{"formula": "FeCuBC", "sg": "Amm2", "xc": "PET-OMat-S (machine-learned potential)", "remark": "not the ground state", "min. optical phonon freq. at Γ (imag. as negative) [cm^-1]": 172.2}
{"formula": "strontium titanate", "sg": "P4mm, #99", "xc": "DFT-PBE", "min. optical phonon freq. at Γ (imag. as negative) [cm^-1]": -73.34}